Calculations on a free-standing (110) film of 6 cation layers cut from tetragonal (P42/nmc) Hf0.5Zr0.5O2 (indexed on a 3.6 × 3.6 × 5.2 Å cell, Hf and Zr in alternate planes, with 2 NH3 taken up on each face per 26 Å² cell) with r2SCAN+rVV10 (remark: not checked against measurements; it may have no barrier to the lower form; only metastable) yield an average bond length of 4-fold coordinated surface O of 2.21 Å, an average Bader charge of surface O_4c of -1.34 e, a mean surface M–(μ_2-OH) distance of 2.30 Å and an avg. OH Bader charge (at the surface, bound to 2 cations) of -0.72 e.